[r²SCAN+rVV10] a-SiO2 (4.1 OH/nm²), inhibitor layer of octylphosphonic acid (bound by OctPO3H2 + OH* → PC8H18O3* + H2O), 1.45 nm² surface unit cell (remark: this method missed its lab check on layers' densities and losses; one patch of a glass that a learned potential made; the slab has a lower form): number of molecules per unit area at saturation (until sites run out or further molecules gain over 0.6 eV less than the first) = 4.1 molecules per nm²